DFT results

rev-vdW-DF2 run on reaction SiCl* + H* → HCl* + Si* on Mo/Si-terminated tetragonal MoSi2(110) (remark: this method missed its lab check; only an estimate, as no saddle converged) finished: activation barrier from the separately adsorbed reactants = 1.18 eV
harmonic transition-state theory on optB88-vdW//rev-vdW-DF2 run on the reaction cyclo[C(CH2CH3)(O)CHCHCHCHCH]* → CH3CH2C(O)CHCHCHCHCH* on Mo(110) (remark: the same calculation in rev-vdW-DF2 missed its lab check on barriers) finished: log10 of the forward rate constant in s⁻¹ (200 °C) = 8.2, log10 of the forward rate constant in s⁻¹ (300 °C) = 9.1, log10 of the forward rate constant in s⁻¹ (400 °C) = 9.7, log10 of the backward rate constant in s⁻¹ (300 °C) = 4.3
HISS run on one N atom replacing one O atom in a-InGaZnO4 at a reduced density of 5.53 g/cm³, at an O site originally bonded to In at 2.13 Å, In at 2.16 Å, In at 2.22 Å, In at 2.34 Å (remark: a learned potential made the glass; not checked against measurements, and a related check on crystals missed; one site in one model) finished: reaction energy of filling the O vacancy (negative if favourable) (from ½N2, charge 0 when empty and -1 when filled, Fermi level at the conduction band minimum) = -0.17 eV, reaction energy of filling the O vacancy (negative if favourable) (from ½N2, charge +2 when empty and -1 when filled, Fermi level at the conduction band minimum) = -2.04 eV
r2SCAN+rVV10 run on β-Si3N4(0001) with 6.0 NH2 and 6.0 NH per nm², reaction N-H* + N-SiCl3* → (N)2SiCl2* + HCl (later ligand exchange; following N-H* + SiCl4 → N-SiCl3* + HCl; the grafted Si is bonded to one NH of the surface), 1.50 nm² cell (remark: this method missed its lab check on barriers) finished: activation barrier = 1.96 eV, reverse barrier (from the adsorbed products) = 1.64 eV
scalar-relativistic ωB97M-V run on isolated neutral Ga–Kr diatomic system, lowest electronic state found, relative to the separate atoms (remark: not checked against measurements) finished: interaction energy (0.6 Å apart) = 1017.2 eV, interaction energy (0.7 Å apart) = 571.6 eV, interaction energy (0.8 Å apart) = 330.2 eV, interaction energy (0.9 Å apart) = 202.2 eV, interaction energy (1 Å apart) = 130.0 eV, interaction energy (1.1 Å apart) = 86.37 eV
ωB97M-V//ωB97X-D3(BJ) run on gaseous ScHCl2, name: dichlorohydridoscandium (remark: not checked against measurements) finished: vertical ionization energy = 10.92 eV, adiabatic ionization energy (the cation is rearranged) = 9.12 eV, vertical electron affinity = 1.30 eV, adiabatic electron affinity = 1.58 eV, anion vertical detachment energy = 1.83 eV
r²SCAN run on an extra Mo atom in amorphous NbN, relaxed from the largest voids, mean over sites (remark: a learned potential made the glass) finished: Bader charge of Mo (at rest) = 0.89 e, Bader volume of Mo (at rest) = 13.7 Å³, magnetic moment of Mo (at rest) = 0.0 μB, distance from Mo to its nearest atom (at rest) = 2.09 Å
ωB97X-D3(BJ) run on transition state of the gas-phase oxygen transfer CrO2Cl2 + CO → CrOCl2 + CO2, singlet path (remark: spin-contaminated) finished: Cr-O distance (breaking bond) = 1.65 Å, Cr-O Mayer bond order (breaking bond) = 1.27, C-O distance (forming bond) = 1.81 Å, C-O Mayer bond order (forming bond) = 0.43